DFT results

Task: estimate the DFT-PBEsol result for Li2V2SeS5 (P1, No. 1) (remark: doubtful: it relaxed to a cell whose proportions differ from the given one's by over 8%).
Answer: hole conductivity effective mass (directional harmonic mean) 1.466 m_e, Voigt–Reuss–Hill shear modulus 6.82 GPa, Hill-averaged Young's modulus 18.37 GPa, highest phonon frequency at q = 0 for the cell used in the calculation 542.1 cm⁻¹, alloy formation enthalpy from the Cm parent compounds LiVSe3 and LiVS3 -5.729 meV/atom and Poisson's ratio (Voigt–Reuss–Hill average) 0.346

Task: estimate the DFT-PBEsol result for PtCo3Ge2 (P4mm).
Answer: unit-cell parameter a 3.592 Å, c-axis length 5.939 Å, mass density 11.21 g/cm³, mean nearest-neighbour distance 2.358 Å and mean nearest-neighbour (NN) distance of cobalt for a coordination number of 9 2.509 Å

Task: estimate the PET-OMat-S (machine-learned potential) result for SrSn3Se4 (Cmmm, No. 65).
Answer: lowest optical phonon frequency at Γ (imaginary shown as negative) -60.20 cm⁻¹

Task: estimate the DFT-HSE06 result for KSe8 (I4/mmm, No. 139).
Answer: enthalpy of formation -0.1 eV per atom